Calculated properties

r²SCAN+rVV10 predicts that ferroelectric t-PbTiO$_{3}$(001) (P4mm) between (001)-oriented platinum plates with no voltage across them (17 cation planes thick, ending in TiO2, fcc Pt strained to fit the film, abrupt single-domain model, with Hf in place of all the outermost cations at its top interface, polarized away from the top interface) (remark: the same calculation in HSE06 missed its lab check) has an electron injection barrier at the electrode from which the polarization points away of 0.57 eV, a Schottky barrier for electrons Φ$_{Bn}$ (P toward the contact) of 0.53 eV, a hole Schottky barrier height with polarization pointing away from the interface of 1.47 eV and a Φ$_{p}$ (P pointing toward the interface) of 1.51 eV.
RPBE on r²SCAN+rVV10 geometries predicts that a shorted capacitor of polar (Pca21) Hf0.5Zr0.5O2 (001) between W(110) electrodes (6 cation planes thick, ordered alloy, bcc W strained to fit the film, abrupt single-domain model, polarization counted from cubic fluorite) (remark: the same calculation in HSE06 missed its lab check; the film is so thin that its interfaces distort its middle) has an electron injection barrier at the electrode from which the polarization points away of 1.40 eV, a Schottky barrier for electrons Φ$_{Bn}$ (P toward the contact) of 1.63 eV, a hole Schottky barrier height with polarization pointing away from the interface of 2.79 eV and a Φ$_{p}$ (P pointing toward the interface) of 2.56 eV.
LDA on r²SCAN+rVV10 geometries predicts that a wurtzite-structured AlN(0001) thin film with zirconium (0001) top and bottom electrodes shorted together (8 cation planes thick, hcp Zr strained to fit the film, single domain) (remark: the same calculation in HSE06 missed its lab check; an electrode reconstructed; an interface reacted) has an electron injection barrier at the electrode from which the polarization points away of 1.86 eV, a Schottky barrier for electrons Φ$_{Bn}$ (P toward the contact) of 2.30 eV, a hole Schottky barrier height with polarization pointing away from the interface of 2.47 eV and a Φ$_{p}$ (P pointing toward the interface) of 2.03 eV.
TASK on r²SCAN+rVV10 geometries predicts that a shorted capacitor of wurtzite Al0.67Sc0.33N (0001) on Pt(111) and under Ti-ended TiN(111) (8 cation planes thick, ordered alloy with zigzag chains of the rarer cation, fcc Pt and rock-salt TiN strained to fit the film, abrupt single-domain model, polarized toward the top interface) (remark: the same calculation in HSE06 missed its lab check; the top electrode is strained by up to 5.6%) has an electron injection barrier at the electrode from which the polarization points away of 2.37 eV, a Schottky barrier for electrons Φ$_{Bn}$ (P toward the contact) of 2.12 eV, a hole Schottky barrier height with polarization pointing away from the interface of 1.57 eV and a Φ$_{p}$ (P pointing toward the interface) of 1.82 eV.
PBEsol on r²SCAN+rVV10 geometries gives a short-circuited Mo(110)/Hf$_{0.5}$Zr$_{0.5}$O$_{2}$(001)/Mo(110) capacitor with a polar Pca2_1 film (8 cation planes thick, ordered alloy, bcc Mo strained to fit the film, abrupt single-domain model, polarization counted from cubic fluorite, with 1/2 O added and 1/2 H added for each outermost cation at its top interface, polarized away from the top interface) (remark: the same calculation in HSE06 missed its lab check) an electron injection barrier at the electrode from which the polarization points away of 1.53 eV, a Schottky barrier for electrons Φ$_{Bn}$ (P toward the contact) of 1.18 eV, a hole Schottky barrier height with polarization pointing away from the interface of 2.49 eV and a Φ$_{p}$ (P pointing toward the interface) of 2.84 eV.
LDA on r²SCAN+rVV10 geometries predicts that a shorted capacitor of wurtzite Al0.67Sc0.33N (0001) between Pt(110) electrodes (8 cation planes thick, ordered alloy with zigzag chains of the rarer cation, fcc Pt strained to fit the film, abrupt single-domain model) (remark: the same calculation in HSE06 missed its lab check; the electrode is strained by up to 6.5%) has an electron injection barrier at the electrode from which the polarization points away of 1.61 eV, a Schottky barrier for electrons Φ$_{Bn}$ (P toward the contact) of 1.46 eV, a hole Schottky barrier height with polarization pointing away from the interface of 1.06 eV and a Φ$_{p}$ (P pointing toward the interface) of 1.21 eV.
RPBE on r²SCAN+rVV10 geometries gives a wurtzite Al$_{0.86}$Sc$_{0.14}$N(0001) thin-film capacitor with its top and bottom Mo(111) electrodes shorted together (8 cation planes thick, ordered alloy with zigzag chains of the rarer cation, bcc Mo strained to fit the film, abrupt single-domain model) (remark: the same calculation in HSE06 missed its lab check; the electrode is strained by up to 5.8%) an electron injection barrier at the electrode from which the polarization points away of 1.53 eV, a Schottky barrier for electrons Φ$_{Bn}$ (P toward the contact) of 1.29 eV, a hole Schottky barrier height with polarization pointing away from the interface of 1.98 eV and a Φ$_{p}$ (P pointing toward the interface) of 2.22 eV.
HSE06 band edges on the r²SCAN+rVV10 line-up gives a shorted capacitor of polar (Pca21) Hf0.5Zr0.5O2 (001) on Ti-ended TiN(111) and under W(110) (8 cation planes thick, ordered alloy, rock-salt TiN and bcc W strained to fit the film, abrupt single-domain model, polarization counted from cubic fluorite, polarized toward the top interface) (remark: this method missed its lab check) an electron injection barrier at the electrode from which the polarization points away of 1.55 eV, a Schottky barrier for electrons Φ$_{Bn}$ (P toward the contact) of 2.30 eV, a hole Schottky barrier height with polarization pointing away from the interface of 4.24 eV and a Φ$_{p}$ (P pointing toward the interface) of 3.49 eV.
RPBE on r²SCAN+rVV10 geometries predicts that a shorted capacitor of tetragonal (P4mm) PbTiO3 (001) between Ir-ended IrAl(001) electrodes (17 cation planes thick, ending in PbO, CsCl-type IrAl strained to fit the film, abrupt single-domain model) (remark: the same calculation in HSE06 missed its lab check; the electrode is strained by up to 8.3%; sensitive to the k-mesh) has an electron injection barrier at the electrode from which the polarization points away of 0.70 eV, a Schottky barrier for electrons Φ$_{Bn}$ (P toward the contact) of 0.67 eV, a hole Schottky barrier height with polarization pointing away from the interface of 1.07 eV and a Φ$_{p}$ (P pointing toward the interface) of 1.11 eV.
r²SCAN+rVV10 predicts that a shorted capacitor of polar (Pca21) Hf0.5Zr0.5O2 (001) between Ti-ended TiN(111) electrodes (8 cation planes thick, ordered alloy, rock-salt TiN strained to fit the film, abrupt single-domain model, polarization counted from cubic fluorite, with 1/2 O removed for each outermost cation at its top interface, polarized away from the top interface) (remark: the same calculation in HSE06 missed its lab check; the film became distorted at an interface) has an electron injection barrier at the electrode from which the polarization points away of 1.04 eV, a Schottky barrier for electrons Φ$_{Bn}$ (P toward the contact) of 0.52 eV, a hole Schottky barrier height with polarization pointing away from the interface of 3.54 eV and a Φ$_{p}$ (P pointing toward the interface) of 4.06 eV.
HSE06 band edges on the r²SCAN+rVV10 line-up predicts that a shorted capacitor of polar (Pca21) Hf0.5Zr0.5O2 (111) between Ru(0001) electrodes (6 cation planes thick, ordered alloy, hcp Ru strained to fit the film, abrupt single-domain model, polarization counted from cubic fluorite, with Nb in place of all the outermost cations and 1/2 O added for each outermost cation at its top interface, polarized toward the top interface) (remark: this method missed its lab check; the film became distorted at an interface) has an electron injection barrier at the electrode from which the polarization points away of 2.35 eV, a Schottky barrier for electrons Φ$_{Bn}$ (P toward the contact) of 2.21 eV, a hole Schottky barrier height with polarization pointing away from the interface of 3.46 eV and a Φ$_{p}$ (P pointing toward the interface) of 3.60 eV.
TASK on r²SCAN+rVV10 geometries predicts that a shorted BaTiO$_{3}$ FeCAP (P4mm phase, (001) orientation) with SrO-terminated SrRuO$_{3}$(001) on both sides (17 cation planes thick, ending in TiO2, at -1% biaxial strain, cubic perovskite SrRuO3 strained to fit the film, abrupt single-domain model) (remark: the same calculation in HSE06 missed its lab check; sensitive to spin; a band edge is near the Fermi level in r2SCAN+rVV10, so carriers may spill into the film) has an electron injection barrier at the electrode from which the polarization points away of 1.46 eV, a Schottky barrier for electrons Φ$_{Bn}$ (P toward the contact) of 0.36 eV, a hole Schottky barrier height with polarization pointing away from the interface of 1.17 eV and a Φ$_{p}$ (P pointing toward the interface) of 2.28 eV.
PBEsol on r²SCAN+rVV10 geometries gives (0001)-oriented wurtzite GaN between short-circuited nitrogen-terminated TiN(111) electrodes (8 cation planes thick, rock-salt TiN strained to fit the film, abrupt single-domain model) (remark: the same calculation in HSE06 missed its lab check; the electrode is strained by up to 6.6%; an electrode reconstructed; sensitive to the k-mesh; in GaN, electron barriers came out too high and hole barriers too low) an electron injection barrier at the electrode from which the polarization points away of 0.92 eV, a Schottky barrier for electrons Φ$_{Bn}$ (P toward the contact) of 0.81 eV, a hole Schottky barrier height with polarization pointing away from the interface of 1.01 eV and a Φ$_{p}$ (P pointing toward the interface) of 1.12 eV.
PBEsol with a finer k-mesh on r²SCAN+rVV10 geometries predicts that a shorted capacitor of wurtzite Al0.67Sc0.33N (0001) between Al(111) electrodes (8 cation planes thick, ordered alloy with zigzag chains of the rarer cation, fcc Al strained to fit the film, abrupt single-domain model, with 1/3 N removed for each outermost cation at its top interface, polarized toward the top interface) (remark: the same calculation in HSE06 missed its lab check; an electrode reconstructed) has an electron injection barrier at the electrode from which the polarization points away of 0.62 eV, a Schottky barrier for electrons Φ$_{Bn}$ (P toward the contact) of 0.32 eV, a hole Schottky barrier height with polarization pointing away from the interface of 2.11 eV and a Φ$_{p}$ (P pointing toward the interface) of 2.42 eV.
PBEsol on r²SCAN+rVV10 geometries predicts that a shorted capacitor of tetragonal (P4mm) KNbO3 (001) between SrO-ended SrIrO3(001) electrodes (17 cation planes thick, ending in NbO2, cubic perovskite SrIrO3 strained to fit the film, abrupt single-domain model) (remark: the same calculation in HSE06 missed its lab check; sensitive to the k-mesh; carriers spilled into the film in r2SCAN+rVV10, so barriers and fields reflect a pinned band edge, not the interface) has an electron injection barrier at the electrode from which the polarization points away of -0.03 eV, a Schottky barrier for electrons Φ$_{Bn}$ (P toward the contact) of -0.50 eV, a hole Schottky barrier height with polarization pointing away from the interface of 1.58 eV and a Φ$_{p}$ (P pointing toward the interface) of 2.04 eV.
TASK on r²SCAN+rVV10 geometries predicts that an MFM capacitor at V = 0 (film: Pca21 HfO$_{2}$ (001), both electrodes: WN (0001) with W termination) (8 cation planes thick, NiAs-type WN strained to fit the film, abrupt single-domain model, polarization counted from cubic fluorite) (remark: the same calculation in HSE06 missed its lab check; the electrode is strained by up to 6.7%) has an electron injection barrier at the electrode from which the polarization points away of 2.09 eV, a Schottky barrier for electrons Φ$_{Bn}$ (P toward the contact) of 2.55 eV, a hole Schottky barrier height with polarization pointing away from the interface of 3.76 eV and a Φ$_{p}$ (P pointing toward the interface) of 3.29 eV.
LDA on r²SCAN+rVV10 geometries gives a wurtzite GaN(0001) capacitor with N-terminated WN(0001) electrodes under short-circuit boundary conditions (8 cation planes thick, NiAs-type WN strained to fit the film, abrupt single-domain model) (remark: the same calculation in HSE06 missed its lab check; an electrode reconstructed; in GaN, electron barriers came out too high and hole barriers too low) an electron injection barrier at the electrode from which the polarization points away of 1.31 eV, a Schottky barrier for electrons Φ$_{Bn}$ (P toward the contact) of 1.37 eV, a hole Schottky barrier height with polarization pointing away from the interface of 0.67 eV and a Φ$_{p}$ (P pointing toward the interface) of 0.61 eV.
PBEsol on r²SCAN+rVV10 geometries gives a wurtzite AlN(0001) thin-film capacitor with its top and bottom Pt(111) electrodes shorted together (12 cation planes thick, fcc Pt strained to fit the film, abrupt single-domain model) (remark: the same calculation in HSE06 missed its lab check; an electrode reconstructed) an electron injection barrier at the electrode from which the polarization points away of 2.97 eV, a Schottky barrier for electrons Φ$_{Bn}$ (P toward the contact) of 2.91 eV, a hole Schottky barrier height with polarization pointing away from the interface of 1.25 eV and a Φ$_{p}$ (P pointing toward the interface) of 1.31 eV.
HSE06 band edges on the r²SCAN+rVV10 line-up predicts that (0001)-oriented wurtzite GaN between short-circuited silicon-terminated NiSi$_{2}$(111) electrodes (8 cation planes thick, fluorite-type NiSi2 strained to fit the film, abrupt single-domain model) (remark: this method missed its lab check; carriers spilled into the film in r2SCAN+rVV10, so barriers and fields reflect a pinned band edge, not the interface; in GaN, electron barriers came out too high and hole barriers too low) has an electron injection barrier at the electrode from which the polarization points away of 0.17 eV, a Schottky barrier for electrons Φ$_{Bn}$ (P toward the contact) of 1.32 eV, a hole Schottky barrier height with polarization pointing away from the interface of 3.07 eV and a Φ$_{p}$ (P pointing toward the interface) of 1.92 eV.
r²SCAN+rVV10 predicts that a shorted capacitor of polar (Pca21) ZrO2 (001) between B-ended ZrB2(0001) electrodes (8 cation planes thick, AlB2-type ZrB2 strained to fit the film, abrupt single-domain model, polarization counted from cubic fluorite) (remark: the same calculation in HSE06 missed its lab check) has an electron injection barrier at the electrode from which the polarization points away of 1.70 eV, a Schottky barrier for electrons Φ$_{Bn}$ (P toward the contact) of 1.84 eV, a hole Schottky barrier height with polarization pointing away from the interface of 2.76 eV and a Φ$_{p}$ (P pointing toward the interface) of 2.62 eV.
TASK on r²SCAN+rVV10 geometries gives a shorted capacitor of wurtzite Al0.67Sc0.33N (0001) between Ti-ended TiN(111) electrodes (8 cation planes thick, ordered alloy with zigzag chains of the rarer cation, at -1% biaxial strain, rock-salt TiN strained to fit the film, abrupt single-domain model) (remark: the same calculation in HSE06 missed its lab check; the electrode is strained by up to 6.5%) an electron injection barrier at the electrode from which the polarization points away of 1.10 eV, a Schottky barrier for electrons Φ$_{Bn}$ (P toward the contact) of 2.29 eV, a hole Schottky barrier height with polarization pointing away from the interface of 3.08 eV and a Φ$_{p}$ (P pointing toward the interface) of 1.89 eV.
r²SCAN+rVV10 predicts that a shorted capacitor of tetragonal (P42/nmc) ZrO2 (100) between Mo(110) electrodes (8 cation planes thick, clamped to the polar phase's lattice, pseudocubic indices, fourfold axis in the plane along the polar phase's long axis, bcc Mo strained to fit the film, abrupt single-domain model) (remark: the same calculation in HSE06 missed its lab check) has a mean of the top- and bottom-electrode barrier heights for electrons of 0.88 eV and a hole injection barrier averaged over the top and bottom electrodes of 3.75 eV.
PBEsol in Quantum ESPRESSO on r²SCAN+rVV10 geometries gives the short-circuited CoSi$_{2}$/o-Hf$_{0.5}$Zr$_{0.5}$O$_{2}$/CoSi$_{2}$ heterostructure (polar Pca2_1 phase, Si-terminated electrodes, all layers (001)-oriented) (8 cation planes thick, ordered alloy, fluorite-type CoSi2 strained to fit the film, abrupt single-domain model, polarization counted from cubic fluorite) (remark: the same calculation in HSE06 missed its lab check; the electrode is strained by up to 5.1%) an electron injection barrier at the electrode from which the polarization points away of 1.33 eV, a Schottky barrier for electrons Φ$_{Bn}$ (P toward the contact) of 1.25 eV, a hole Schottky barrier height with polarization pointing away from the interface of 2.70 eV and a Φ$_{p}$ (P pointing toward the interface) of 2.78 eV.
r²SCAN+rVV10 gives a shorted capacitor of tetragonal (P4mm) KNbO3 (001) between SrO-ended SrMoO3(001) electrodes (17 cation planes thick, ending in NbO2, cubic perovskite SrMoO3 strained to fit the film, abrupt single-domain model) (remark: the same calculation in HSE06 missed its lab check; sensitive to the k-mesh; carriers spilled into the film in r2SCAN+rVV10, so barriers and fields reflect a pinned band edge, not the interface; rough, as the potential in the film isn't linear) an electron injection barrier at the electrode from which the polarization points away of -0.38 eV, a Schottky barrier for electrons Φ$_{Bn}$ (P toward the contact) of -0.38 eV, a hole Schottky barrier height with polarization pointing away from the interface of 2.33 eV and a Φ$_{p}$ (P pointing toward the interface) of 2.33 eV.